{"formula": "rhombohedral BiRuTcO6", "sg": "#146", "xc": "r²SCAN", "largest atomic moment [μB]": 1.29, "magnetisation [T]": 0.00}
{"formula": "tetragonal NbTcO4", "sg": "#109", "xc": "r²SCAN", "largest atomic moment [μB]": 1.03, "magnetisation [T]": 0.00}